First-principles data

bilayer of GaSe-type Ga2SSe (Se-Ga-Ga-S from the bottom) on PtSe2 in AbC AbbA stacking, sites labeled bottom to top, uppercase for anions and lowercase for cations, strained to the same lattice parameter by HSE06 on r2SCAN+rVV10 geometries (remark: not checked against measurements) -> computed E$_{gap}$ 1.86 eV
wurtzite GaN with 37.5% Zn and 12.5% Mo on the cation sublattice, zero stress, one Ga$_{24}$Zn$_{18}$Mo$_{6}$N$_{48}$ special quasirandom structure (SQS) by r2SCAN+rVV10 -> Ga effective coordination number 3.8, average bond distance of Ga to its bonded neighbors 1.937 angstrom, Zn effective coordination number 3.7, average bond distance of Zn to its bonded neighbors 2.005 angstrom, Mo effective coordination number 3.9, average bond distance of Mo to its bonded neighbors 1.878 angstrom
β-Si3N4(0001) with 6.0 NH2 and 6.0 NH per nm², surface N atom (bonded to H and Si, and to Si of the adsorbate; donating an H bond to N; level with the adsorbate-free surface's top heavy atom) beside the adsorbed product of the step N-Si(SiCl3)Cl2* + H → N-Si(SiCl3)Cl* + HCl (earlier: Si2Cl6 binds at N-H and loses Cl as HCl; SiCl3 = trichlorosilyl), coverage 0.67 per nm² by r2SCAN on r2SCAN+rVV10 geometries (remark: the product may have lower forms) -> ground-state Bader charge of N -2.00 e, Bader charge on N in the core-hole state, including the charge of the hole -1.61 e, ground-state spin moment on the nitrogen atom 0.11 μB, μ$_{spin}$(N) with the core hole 0.05 μB
amorphous Ga-Zn oxide (Ga:Zn = 1:1), random atom, defect-free by r2SCAN ΔSCF (remark: not checked against measurements; a learned potential made the glass) -> average O 1s binding energy shift of 64 sites with respect to the O average in the defect-free film -0.07 eV, E$_{b}$(O 1s, lowest of 64 sites) − E$_{b}$(O 1s, defect-free film mean) -1.04 eV, highest O 1s core-level shift among 64 sites, relative to the mean O 1s binding energy of the defect-free film 0.48 eV, 1-standard-deviation spread of the O 1s XPS chemical shift over 64 sites 0.35 eV, O 1s core-level binding energy shift relative to the O average in the defect-free film, averaged over the 27 sites bonded to 2 Ga and 1 Zn -0.04 eV, O 1s core-level binding energy shift relative to the O average in the defect-free film, averaged over the 5 sites bonded to 2 Ga and 2 Zn -0.10 eV
amorphous In-Ga mixed oxide with a molar In-to-Ga ratio of 1:2, In atom (bonded to 4 O at 2.04 to 2.16 Å), pristine, quenched model 4 by LAK on r2SCAN geometries (remark: such values missed their lab check, which had only other elements; a learned potential made the glass) -> indium-115 quadrupolar coupling C_Q -207 MHz
amorphous In-Ga-Zn oxide (In:Ga:Zn = 2:3:1), In atom (bonded to 6 O; 2.78 Å from the defect) at interstitial H (charge +1; as a hydroxyl; nearest metals Ga at 2.5 Å, In at 2.6 Å, In at 2.6 Å, In at 2.8 Å and Zn at 3.2 Å) by r²SCAN (remark: such values missed their lab check, which had only other elements; a learned potential made the glass; includes a lasting rearrangement of the glass; the sign means little, as η is near 1) -> indium-115 quadrupolar coupling C_Q -210 MHz, quadrupolar asymmetry 0.94
reaction Ni(cyclo[CCHCHCHCH])* → Ni* + cyclo[CCHCHCHCH]* on Ni/Si-terminated NiSi(010) (axes b < a < c) by harmonic transition-state theory on optB88-vdW//rev-vdW-DF2 (remark: the same calculation in rev-vdW-DF2 missed its lab check on barriers; the saddle has no imaginary mode on a rigid slab) -> log10 of the forward rate constant in s⁻¹ at 200 °C 8.4, log10 of the forward rate constant in s⁻¹ at 300 °C 9.2, log10 of the forward rate constant in s⁻¹ at 400 °C 9.7, log10 of the reverse rate constant in s⁻¹ at 300 °C, per site at unit coverages 7.9
Si0.5Ge0.5(100)-(2×1), with one F on each dimer atom, etch step (*Ge)(*Si)(*SiF)GeF + F(g) → (*Si)(*SiF)GeF2 + *Ge• (F• breaking the Ge-Ge back bond), at a site where one Ge atom starts bonded to F at 1.74, Si at 2.40, Si at 2.47, Ge at 2.44 Å, 1.22 nm² cell by r2SCAN+rVV10 (remark: its electronic state is in doubt; one random arrangement of the alloy) -> ZPE correction to the reaction energy (separated reactants → product) 0.04 eV
ZrCl$_{4}$ adsorbate on a clean amorphous HfO$_{2}$ substrate, coverage 0.84 per nm², reacted: split into ZrCl3 (on Hf and O) and Cl (on Hf), 1 Zr-Cl bond opened by ωB97M-V//r2SCAN+rVV10 (remark: not checked against measurements; one small patch, and a learned potential made the glass; other products may be lower) -> adsorption energy with surface reaction, referenced to the gas-phase molecule (exothermic negative) -4.16 eV
O_i in a-In$_{2}$O$_{3}$, at a site where it sits at charge 0 as a peroxide ion, one O bonded to In at 2.15 and 2.40 Å, the other O to In at 2.20, 2.23 and 2.26 Å, E$_{F}$ at the CBM, referenced to ½O$_{2}$ by HSE (remark: a learned potential made the glass; not checked against measurements, and a related check on crystals missed; one site in one model) -> charged-state formation energy (q = -2) -0.01 eV
clean (100) surface of germanium with p(2×2) ordering of buckled dimers, C atom (in C2H6N; bonded to 3 H and N; one of 2 alike) of the adsorbed product of the step Sn(NMe2)4 → Sn(NMe2)3* + NMe2*, surface coverage 0.78 nm⁻² by PBEsol ΔSCF on r2SCAN+rVV10 geometries (remark: not checked against measurements; the product may have lower forms) -> XPS chemical shift of C 1s relative to carbon bonded to 3 H and N in gaseous tetrakis(dimethylamino)tin -0.94 eV
nickel at the Σ13 (431)[$\bar{1}$11] symmetric tilt boundary of face-centered cubic Cu, solute swapped for a Cu atom 2.8 Å from the plane of the boundary, one per 0.98 nm² of boundary area by r²SCAN (remark: this method missed its lab check) -> segregation energy relative to a substitutional site in bulk Cu (negative = favorable segregation) 0.05 eV